r²SCAN+rVV10 predicts that one N2 molecule in amorphous WO3 (at one cell's bottleneck, centred 3.34 Å from the nearest atom of the undisturbed glass, closest contact N to O 3.12 Å) (remark: a learned potential made the glass; its cells are open ones, with large voids; the gas only turns or shifts at the saddle; the barrier is only a lower bound for its path; a lower path may be missing) has a jump length across the barrier of 0.3 Å, a largest net host-atom displacement for the hop across the barrier of 0.0 Å, a hopping barrier for that one jump from its shallower minimum, using coarser settings of 0.07 eV and a single-hop migration barrier from the deeper site (coarser settings) of 0.07 eV.

LAK on r²SCAN geometries predicts that a Ga atom (bonded to 4 O; 3.64 Å from the defect) at interstitial H (charge -1; as a hydroxyl; nearest metals Ga at 2.4 Å, Zn at 2.5 Å, Zn at 3.1 Å, Ga at 3.1 Å and Zn at 3.2 Å) in amorphous Ga-Zn oxide (Ga:Zn = 2:1) (remark: such values missed their lab check; a learned potential made the glass; it may ionize in a larger cell; metals trap two of the electrons) has a ⁷¹Ga quadrupole coupling C_Q (eQV_zz/h) of -16.9 MHz.

rev-vdW-DF2 gives BF$_{3}$ on Rh(100) a ΔE$_{ZPE}$ upon adsorption of 0.01 eV, a Bader net charge Q$_{ads}$ of -0.07 e, a ΔWF on adsorption, 1.16 nm² per adsorbate of -0.04 eV and a harmonic ν$_{max}$ of the adsorbate of 1386 cm⁻¹.

r²SCAN+rVV10 predicts that C2H5SH* on an otherwise adsorbate-free Cu(110) facet (adsorbed as the whole molecule, 0.93 per square nanometre) has a shortest S_ads–Cu_surf bond distance of 2.24 Å and a largest S-H bond length change, adsorbed minus free molecule of 0.010 Å.

DD-PBE0 on HSE06 geometries gives Ca on Ga's site next to interstitial H in wurtzite GaN (P63mc) (charge +1, spin 1/2, about C1 symmetry, nucleus: Ga with 4 N at 1.93 to 1.96 Å, 1.96 Å from the atom with the most spin) (remark: the isotropic part lacks core polarization) a gallium-69 contact hyperfine constant of -96.9 MHz and a b(⁶⁹Ga) (axial hf term, A∥ = a + 2b) of 2.29 MHz.

transition-state theory on ωB97M-V//r²SCAN+rVV10 gives the ligand transfer F* + SiCl3(CH3) → Cl* + SiFCl2(CH3), which hands Cl to a top Al atom (originally bonded to 4 F and 2 O) on AlOF in the amorphous phase (surface unit cell of 1.39 nm²) (remark: r2SCAN+rVV10 missed its lab check on barriers; one site of one small amorphous model; the barrier may be largely the molecule's release from another site; the starting site has a lower form) a log10 of the reaction rate per free site (s⁻¹) from the gas at 1 Torr and 150 °C of -4.8, a log10 of the reaction rate per free site (s⁻¹) from the gas at 1 Torr and 250 °C of -3.8, a log10 of the reaction rate per free site (s⁻¹) from the gas at 1 Torr and 350 °C of -3.1, a log10 of the rate coefficient in s⁻¹ for crossing the activation barrier from the adsorbed state, 150 °C of -0.1, a log10 of the rate coefficient in s⁻¹ for crossing the activation barrier from the adsorbed state, 250 °C of 2.2 and a log10 of the rate coefficient in s⁻¹ for crossing the activation barrier from the adsorbed state, 350 °C of 3.8.

r²SCAN with HSE06 band edges predicts that Mg-site Ca in magnesium zinc selenide (MgZn$_{7}$Se$_{8}$) (No. 216) (atomically ordered alloy) has an only stable charge state q of 0.00 e.

r²SCAN+rVV10//rev-vdW-DF2 predicts that the reaction MoOBr4* → MoBr4* + O* on Si-terminated Mo5Si3(110) (remark: the same calculation in rev-vdW-DF2 missed its lab check; the barrier may be far too high, as the path may not begin at the reactant's lowest pose) has a transition-state energy relative to the adsorbed reactant of 0.63 eV and a transition-state energy referenced to the vapor-phase reactant of -3.59 eV.

LAK on r²SCAN geometries gives an O atom (bonded to 1 In and 2 Ga; 2.35 Å from the defect) at interstitial H (charge -1; as a hydroxyl; nearest metals In at 2.4 Å, Ga at 2.5 Å, Ga at 2.7 Å, In at 2.8 Å and In at 2.8 Å) in amorphous 1:4:1 indium-gallium-zinc oxide (remark: such values missed their lab check; a learned potential made the glass; metals trap two of the electrons, and in HSE06 such forms are almost never as stable as charge +1; includes a lasting rearrangement of the glass) an electric quadrupole coupling constant C_Q of the O-17 nucleus of 4.46 MHz.

PBE0-D3(BJ)//ωB97X-D3(BJ) predicts that the abstraction reaction Al(CH$_{3}$)$_{2}$Cl + O → Al(CH$_{2}$)(CH$_{3}$)Cl + OH in the gas phase has a ΔH$_{rxn}$ at 298 K of -20.4 kJ/mol.

LC-ωPBE-D3(BJ)/SMD//B3LYP-D4 gives aqueous Si–C bond cleavage by H2O, assisted by NH$_{3}$, in the low-k organosilicate model cluster Si(OH)F$_{2}$-CH$_{3}$ (with 3 extra explicit water molecules and 1 M etchant, via an associative route) (remark: this method missed its lab check) a Gibbs energy change ΔG for forming the prereaction complex from the separated reactants at 25 °C of 7.5 kJ/mol, a ΔG‡(TS1) vs. separated reactants (Si–O formation + H transfer, 25 °C) of 46.8 kJ/mol, a free energy of the adduct intermediate relative to the isolated reactants at 25 °C of 7.2 kJ/mol, a free energy of the second transition state (Si–C bond breaking and hydrogen transfer) relative to the isolated reactants at 25 °C of 146.7 kJ/mol and a relative free energy of the product complex (PC) at 25 °C, with the sum of the isolated reactants set to zero of -77.6 kJ/mol.

HSE06 on r²SCAN geometries predicts that an In atom (bonded to 5 O and 1 H; to 6 O without the defect; 1.97 Å from the defect) at an O vacancy holding one H (charge +1; as H on metal; the missing O was bonded to 1 In and 2 Ga; nearest metals Ga at 1.7 Å, In at 2.1 Å, Ga at 2.3 Å, Ga at 3.2 Å and Ga at 3.4 Å) in amorphous In-Ga oxide (In:Ga = 1:5) (remark: such values missed their lab check, which had only other elements; a learned potential made the glass) has a nuclear quadrupole interaction constant C_Q(¹¹⁵In) of 360 MHz.

DD-r²SCAN predicts that Hf on Ga's site next to N on O's site in β-Ga2O3 (C2/m) (in its lowest form at each charge) (remark: not checked against measurements) has a P$_{min}$ (q = 0), lowest principal value of the elastic dipole tensor P$_{ij}$ (P > 0 for expansion) of 11.7 eV, an intermediate eigenvalue of the elastic dipole tensor in charge state 0 (positive for lattice expansion) of 12.8 eV and a largest principal value of the elastic dipole tensor in charge state 0 (positive for lattice expansion) of 15.0 eV.

r²SCAN on HSE06 geometries predicts that C-site Cl neighboring Si-site As in 4H-SiC (4H polytype, charge -1, spin 1/2, on the hexagonal site of C and the hexagonal site of Si, about C1 symmetry, nucleus: Cl with 2 Si at 2.12 to 2.40 Å, part of the defect, 2.4 Å from the atom with the most spin) (remark: the isotropic part lacks core polarization; in a test radical the isotropic part was over 25% off the all-electron value) has a ³⁵Cl isotropic hyperfine coupling constant of 17.1 MHz and an anisotropic ³⁵Cl hyperfine parameter b (A∥ = a + 2b) of 2.73 MHz.

rev-vdW-DF2 gives subsurface interstitial S under the Nb(110) surface (1.6 S atoms/nm², most stable site up to 2.15 Å deep) (remark: a host atom moved far off its site) a maximal displacement magnitude among host atoms of 1.32 Å and a host-lattice strain energy of 2.41 eV.

HSE06 ΔSCF on r²SCAN+rVV10 geometries predicts that an O atom (in C12H10Co2O6; bonded to C, and to Al of the surface; O-C 1.28 Å, O-surface Al 1.88 Å; one of 3 alike) of reacted dicobalt hexacarbonyl tert-butylacetylene (rearranged) on clean AlN(10$\bar{1}$0) (areal coverage of 0.59 per square nanometer) (remark: its lab check passed, but had no case like this; other products may be lower) has a BE(O 1s) relative to E$_{vac}$ of the surface prior to adsorption (single-line experimental calibration) of 537.01 eV.